Q: What does r2SCAN meta-GGA give for tetragonal MoCr4 (space group No. 87)?
A: The formation energy is 0.10 eV/atom.

Task: estimate the r2SCAN meta-GGA result for monoclinic RhPt3Si4 (space group No. 6).
Answer: ρλ figure of merit along the worst transport axis 23.5 ×10⁻¹⁶ Ω m²